a free-standing (101) film of 8 cation layers cut from polar orthorhombic (Pca21) Hf0.5Zr0.5O2, polar axis c, Hf and Zr in alternate planes, with 1 × (O added as a peroxide) on each face per 37 Å² cell | r2SCAN+rVV10 (remark: not checked against measurements; it may have no barrier to the lower form; only metastable) | vertical distance from cation layer 7 to cation layer 8, counted from the surface with positive bound charge 1.612 Å